{"compound": "PbN2H6Br2", "space_group": "C2/m, No. 12", "method": "r2SCAN shifted to the HSE06 gap+SOC", "optical absorption edge at 1 μm⁻¹ (direct transitions only) [eV]": 3.78, "calculated optical absorption onset relative to Eg [eV]": 0.24, "optical absorption edge at 10 μm⁻¹ (direct transitions only) [eV]": 3.94, "α at 589 nm (direct transitions only) [per μm]": 0.00, "ideal solar conversion efficiency of a 0.5 micron thick PV cell without phonon-assisted absorption [%]": 0.3}
{"compound": "AlLiCs2Cl6", "space_group": "P-3m1, No. 164", "method": "r2SCAN+rVV10 shifted to the HSE06 gap", "optical absorption edge at 1 μm⁻¹ (direct transitions only) [eV]": 6.57, "calculated optical absorption onset relative to Eg [eV]": 0.34, "optical absorption edge at 10 μm⁻¹ (direct transitions only) [eV]": 7.29, "α at 589 nm (direct transitions only) [per μm]": 0.00, "ideal solar conversion efficiency of a 0.5 micron thick PV cell without phonon-assisted absorption [%]": 0.0}
{"compound": "NaCaNbO4", "space_group": "Cmcm", "method": "r2SCAN shifted to the HSE06 gap", "optical absorption edge at 1 μm⁻¹ (direct transitions only) [eV]": 6.04, "calculated optical absorption onset relative to Eg [eV]": 0.34, "optical absorption edge at 10 μm⁻¹ (direct transitions only) [eV]": 6.74, "α at 589 nm (direct transitions only) [per μm]": 0.00, "ideal solar conversion efficiency of a 0.5 micron thick PV cell without phonon-assisted absorption [%]": 0.0}
{"compound": "TbLaCs2S4", "space_group": "P2/m, No. 10", "method": "r2SCAN+rVV10 shifted to the HSE06 gap", "remark": "4f levels left out", "optical absorption edge at 1 μm⁻¹ (direct transitions only) [eV]": 3.38, "calculated optical absorption onset relative to Eg [eV]": 0.26, "optical absorption edge at 10 μm⁻¹ (direct transitions only) [eV]": 3.70, "α at 589 nm (direct transitions only) [per μm]": 0.00, "ideal solar conversion efficiency of a 0.5 micron thick PV cell without phonon-assisted absorption [%]": 1.8}
{"compound": "Na3BP2O8", "space_group": "C2/c, No. 15", "method": "r2SCAN shifted to the HSE06 gap", "optical absorption edge at 1 μm⁻¹ (direct transitions only) [eV]": 7.92, "calculated optical absorption onset relative to Eg [eV]": 0.72, "optical absorption edge at 10 μm⁻¹ (direct transitions only) [eV]": 8.87, "α at 589 nm (direct transitions only) [per μm]": 0.00, "ideal solar conversion efficiency of a 0.5 micron thick PV cell without phonon-assisted absorption [%]": 0.0}
{"compound": "CaBi2O(BO3)2", "space_group": "Pnma", "method": "r2SCAN shifted to the HSE06 gap+SOC", "optical absorption edge at 1 μm⁻¹ (direct transitions only) [eV]": 3.87, "calculated optical absorption onset relative to Eg [eV]": 0.04, "optical absorption edge at 10 μm⁻¹ (direct transitions only) [eV]": 4.21, "α at 589 nm (direct transitions only) [per μm]": 0.00, "ideal solar conversion efficiency of a 0.5 micron thick PV cell without phonon-assisted absorption [%]": 0.1}
{"compound": "Li2VPN4", "space_group": "I-4", "method": "r2SCAN shifted to the HSE06 gap", "optical absorption edge at 1 μm⁻¹ (direct transitions only) [eV]": 3.32, "calculated optical absorption onset relative to Eg [eV]": 0.39, "optical absorption edge at 10 μm⁻¹ (direct transitions only) [eV]": 3.78, "α at 589 nm (direct transitions only) [per μm]": 0.00, "ideal solar conversion efficiency of a 0.5 micron thick PV cell without phonon-assisted absorption [%]": 1.9}
{"compound": "RbGdP2S6", "space_group": "P-1", "method": "r2SCAN+rVV10 shifted to the HSE06 gap", "optical absorption edge at 1 μm⁻¹ (direct transitions only) [eV]": 3.60, "calculated optical absorption onset relative to Eg [eV]": 0.21, "optical absorption edge at 10 μm⁻¹ (direct transitions only) [eV]": 4.33, "α at 589 nm (direct transitions only) [per μm]": 0.00, "ideal solar conversion efficiency of a 0.5 micron thick PV cell without phonon-assisted absorption [%]": 0.8}
{"compound": "V2Mg2O7", "space_group": "C2/c, No. 15", "method": "r2SCAN shifted to the HSE06 gap", "optical absorption edge at 1 μm⁻¹ (direct transitions only) [eV]": 4.85, "calculated optical absorption onset relative to Eg [eV]": 0.12, "optical absorption edge at 10 μm⁻¹ (direct transitions only) [eV]": 4.99, "α at 589 nm (direct transitions only) [per μm]": 0.00, "ideal solar conversion efficiency of a 0.5 micron thick PV cell without phonon-assisted absorption [%]": 0.0}
{"compound": "YGdF6", "space_group": "P-6, No. 174", "method": "r2SCAN shifted to the HSE06 gap", "optical absorption edge at 1 μm⁻¹ (direct transitions only) [eV]": 10.10, "calculated optical absorption onset relative to Eg [eV]": 0.17, "optical absorption edge at 10 μm⁻¹ (direct transitions only) [eV]": 10.21, "α at 589 nm (direct transitions only) [per μm]": 0.00, "ideal solar conversion efficiency of a 0.5 micron thick PV cell without phonon-assisted absorption [%]": 0.0}
{"compound": "ZnNa2S2", "space_group": "Ibam, No. 72", "method": "r2SCAN shifted to the HSE06 gap", "optical absorption edge at 1 μm⁻¹ (direct transitions only) [eV]": 3.62, "calculated optical absorption onset relative to Eg [eV]": 0.05, "optical absorption edge at 10 μm⁻¹ (direct transitions only) [eV]": 4.52, "α at 589 nm (direct transitions only) [per μm]": 0.00, "ideal solar conversion efficiency of a 0.5 micron thick PV cell without phonon-assisted absorption [%]": 0.8}
{"compound": "C2H12FN6O3P", "space_group": "Cm, No. 8", "method": "r2SCAN+rVV10 shifted to the HSE06 gap", "optical absorption edge at 1 μm⁻¹ (direct transitions only) [eV]": 6.87, "calculated optical absorption onset relative to Eg [eV]": 0.37, "optical absorption edge at 10 μm⁻¹ (direct transitions only) [eV]": 7.15, "α at 589 nm (direct transitions only) [per μm]": 0.00, "ideal solar conversion efficiency of a 0.5 micron thick PV cell without phonon-assisted absorption [%]": 0.0}
{"compound": "SrCaTi2O6", "space_group": "Pmc21", "method": "r2SCAN shifted to the HSE06 gap", "optical absorption edge at 1 μm⁻¹ (direct transitions only) [eV]": 4.13, "calculated optical absorption onset relative to Eg [eV]": 0.26, "optical absorption edge at 10 μm⁻¹ (direct transitions only) [eV]": 4.38, "α at 589 nm (direct transitions only) [per μm]": 0.00, "ideal solar conversion efficiency of a 0.5 micron thick PV cell without phonon-assisted absorption [%]": 0.0}
{"compound": "CeBrCl2", "space_group": "P21/m, No. 11", "method": "r2SCAN+U shifted to the HSE06 gap", "optical absorption edge at 1 μm⁻¹ (direct transitions only) [eV]": 4.66, "calculated optical absorption onset relative to Eg [eV]": 0.04, "optical absorption edge at 10 μm⁻¹ (direct transitions only) [eV]": 6.46, "α at 589 nm (direct transitions only) [per μm]": 0.00, "ideal solar conversion efficiency of a 0.5 micron thick PV cell without phonon-assisted absorption [%]": 0.0}
{"compound": "C10H10ClNO3", "space_group": "P-1, No. 2", "method": "r2SCAN+rVV10 shifted to the HSE06 gap", "optical absorption edge at 1 μm⁻¹ (direct transitions only) [eV]": 3.20, "calculated optical absorption onset relative to Eg [eV]": 0.03, "optical absorption edge at 10 μm⁻¹ (direct transitions only) [eV]": 3.40, "α at 589 nm (direct transitions only) [per μm]": 0.00, "ideal solar conversion efficiency of a 0.5 micron thick PV cell without phonon-assisted absorption [%]": 2.8}
{"compound": "AgSnF5", "space_group": "C2/c", "method": "r2SCAN shifted to the HSE06 gap", "optical absorption edge at 1 μm⁻¹ (direct transitions only) [eV]": 3.74, "calculated optical absorption onset relative to Eg [eV]": 0.47, "optical absorption edge at 10 μm⁻¹ (direct transitions only) [eV]": 6.91, "α at 589 nm (direct transitions only) [per μm]": 0.00, "ideal solar conversion efficiency of a 0.5 micron thick PV cell without phonon-assisted absorption [%]": 0.8}